First-principles data

At the r²SCAN+rVV10 level, the etch step (*Si)3Si• + F2(g) → (*Si)3SiF + F(g) (the dangling bond taking F from F2) on H-terminated Si(111) (one H per surface Si atom) (in-plane cell area of 1.15 nm²) (remark: other bonds change too) shows a ZPE contribution to the overall reaction energy (reactants and products both separated) of 0.01 eV.
According to r²SCAN+rVV10, the reaction C2H4(g) → C2H4* (addition to dangling bonds; one C atom bonds to each site) at neighbouring atoms of two dimers in one row (bare Ge and bare Ge) on clean Si(001)-2×1 (2.36 nm² cell) (remark: a state with two lone dangling bonds may have a lower, spin-polarized form) has a zero-point vibrational energy (ZPVE) correction to the reaction energy of the product relative to the separated reactants of 0.10 eV.